First-principles data

| compound | symmetry | method | remark | result |
|---|---|---|---|---|
| Ba$_6$Fe$_8$S$_{15}$ | #87 | r2SCAN and PBEsol+U | - | high-frequency dielectric constant 18.8; ionic part of the relative permittivity 8.55; n 4.34; double refraction 1.641; below-bandgap Fresnel reflectance 0.391; α$_e$ 138 Å³ per formula unit |
| CsZn2(BO3)Cl2 | R32 | HSE06 hybrid DFT | - | high-frequency dielectric constant 2.36; n 1.53; double refraction 0.003; below-bandgap Fresnel reflectance 0.045; α$_e$ 15.5 Å³ per formula unit |
| CaFeP2O7 | P-1 | r2SCAN+U and HSE06 | - | high-frequency dielectric constant 2.84; ionic part of the relative permittivity 6.50; n 1.69; double refraction 0.026; below-bandgap Fresnel reflectance 0.065; α$_e$ 11.5 Å³ per formula unit |
| BaLaZnNbO6 | P1 | r2SCAN meta-GGA | - | high-frequency dielectric constant 4.82; ionic part of the relative permittivity 34.2; n 2.20; double refraction 0.040; below-bandgap Fresnel reflectance 0.140; α$_e$ 17.7 Å³ per formula unit |
| Ge$_4$Te$_3$S | #13 | r2SCAN and r2SCAN+rVV10 | has imaginary modes | high-frequency dielectric constant 43.2; n 6.57; double refraction 2.015; below-bandgap Fresnel reflectance 0.542; α$_e$ 45.8 Å³ per formula unit; highest infrared-active longitudinal optical mode frequency 259 cm-1 |
| CsIn$_5$S$_8$ | #12 | r2SCAN meta-GGA | - | high-frequency dielectric constant 6.30; ionic part of the relative permittivity 16.5; n 2.51; double refraction 0.089; below-bandgap Fresnel reflectance 0.185; α$_e$ 52.1 Å³ per formula unit |
| GaRhS3 | Pnma | r2SCAN meta-GGA | - | high-frequency dielectric constant 7.73; ionic part of the relative permittivity 1.90; n 2.78; double refraction 0.537; below-bandgap Fresnel reflectance 0.222; α$_e$ 17.3 Å³ per formula unit |
| V$_2$O$_4$F | #9 | r2SCAN+U and HSE06 | - | high-frequency dielectric constant 3.77; n 1.94; double refraction 0.191; below-bandgap Fresnel reflectance 0.103; α$_e$ 11.4 Å³ per formula unit; highest infrared-active longitudinal optical mode frequency 1044 cm-1 |